amorphous InGaZnO4 (cooled at 270 K/ps), O atom (of a hydroxyl; neighbours Ga at 1.83 Å (which has 4 O); H at 0.969 Å; 0.97 Å from the defect) at interstitial H (charge -1; as a hydroxyl; nearest metals Ga at 2.3 Å, Ga at 2.8 Å, In at 3.3 Å, In at 3.3 Å and In at 3.6 Å) by DFT (r2SCAN) (remark: such values missed their lab check; a learned potential made the glass; metals trap two of the electrons, and in HSE06 such forms are almost never as stable as charge +1) → quadrupole coupling C_Q of ¹⁷O -7.06 MHz, field-gradient asymmetry η 0.87